With PET-MAD-S 1.6+D3(BJ) (machine-learned potential), we obtain for Cd3HgZn2Se6 (P3m1) (-0.75% biaxial strain in the (0001) plane) an energy relative to the unstrained cell of 0.851 meV/atom and a mean in-plane stress, positive in tension of -0.671 GPa.
Calculations on LiSi2N3 (Cmc21, orthorhombic) (applied [100]–[001] shear of +1.12%) with DFT-LDA yield an energy relative to the unstrained cell of 0.394 meV/atom and a shear stress of 1.185 GPa.
Calculations on rock-salt zinc oxide (Fm-3m, cubic) (-1% equibiaxial strain in (001)) with PET-MAD-S 1.6+D3(BJ) (machine-learned potential) yield an energy relative to the unstrained cell of 1.593 meV/atom and a mean in-plane stress, positive in tension of -2.738 GPa.
With SevenNet-l3i5 (machine-learned potential), we obtain for Sn4S7Te (R3m, rhombohedral) (+1% equibiaxial strain in (0001)) an energy relative to the unstrained cell of 0.875 meV/atom and a mean in-plane stress, positive in tension of 0.546 GPa.
Calculations on chalcopyrite copper gallium diselenide (I-42d, tetragonal) (biaxially strained by +1.6% in the (001) plane, cell otherwise fixed) with DFT-LDA yield an energy relative to the unstrained cell of 5.375 meV/atom and a mean in-plane stress, positive in tension of 2.447 GPa.
With SevenNet-l3i5 (machine-learned potential), we obtain for SnWO5 (Pm) (-3.6% uniaxial strain along [001], other dimensions held) an energy relative to the unstrained cell of 10.55 meV/atom and a uniaxial stress, positive in tension of -6.693 GPa.
With PET-OMAD-S (machine-learned potential), we obtain for high quartz (silica) (applied [1-100]–[11-20] shear of +0.75%) an energy relative to the unstrained cell of 0.123 meV/atom and a shear stress of 0.389 GPa.
With MACE-MPA-0+D3(BJ) (machine-learned potential), we obtain for sodium cobalt oxide (Pmmn, orthorhombic) (uniaxial strain ε = +2% along [001]) an energy relative to the unstrained cell of 1.908 meV/atom and a uniaxial stress, positive in tension of 2.876 GPa.
Calculations on an ultrathin sheet of Bi2SSeTe (in-plane ε_xx = ε_yy = +1.5%) with PET-OMat-S (machine-learned potential) yield an energy relative to the unstrained cell of 2.891 meV/atom and a mean in-plane stress, positive in tension of 0.969 N/m.
With PET-MAD-S 1.6 (machine-learned potential), we obtain for Zr5Al2C3 (R-3m, rhombohedral) (+1% equibiaxial strain in (0001)) an energy relative to the unstrained cell of 3.190 meV/atom and a mean in-plane stress, positive in tension of 2.900 GPa.
Calculations on MnFe2Pd4Ni5 (P4mm) (-3.6% biaxial strain in the (110) plane, other dimensions held) with GGA-PBEsol (remark: doubtful) yield an energy relative to the unstrained cell of 53.59 meV/atom.
With rev-vdW-DF2, we obtain for a sheet of GeSb2S4 (-1.2% uniaxial strain in its plane, at right angles to a shortest lattice vector) an energy relative to the unstrained cell of 0.818 meV/atom and a uniaxial stress, positive in tension of -1.104 N/m.
Calculations on cubic perovskite lead metagermanate (uniaxial strain ε = -2% along [001]) with GGA-PBEsol yield an energy relative to the unstrained cell of 3.074 meV/atom.
With MACE-MPA-0 (machine-learned potential), we obtain for LaYAl2O6 (R32) (+1.5% biaxial strain in the (10-10) plane) (remark: doubtful: the cells may differ in a second way, such as a distortion that only some of them made, so their differences needn't come from the stated change) an energy relative to the unstrained cell of 4.194 meV/atom and a mean in-plane stress, positive in tension of 4.844 GPa.
Calculations on YLuO3 (R3c, rhombohedral) (uniaxial strain ε = -0.75% along [11-20]) with GGA-PBE (remark: doubtful: it includes the strain energy of another functional's geometry) yield an energy relative to the unstrained cell of 1.225 meV/atom.
Calculations on an ultrathin sheet of Ca2CuO2Br2 (in-plane ε_xx = ε_yy = +1.6%) with PET-OMAD-S (machine-learned potential) yield an energy relative to the unstrained cell of 5.651 meV/atom and a mean in-plane stress, positive in tension of 2.584 N/m.